Calculated properties

Calculations on Bi3Se2S2Cl (#12) with r2SCAN+rVV10 yield an energy above the convex hull of 27 meV/atom, an E_coh of 3.13 eV atom⁻¹, a mass per unit volume of 7.08 g cm⁻³ and an energy of formation including the spin-orbit interaction of -0.452 eV atom⁻¹.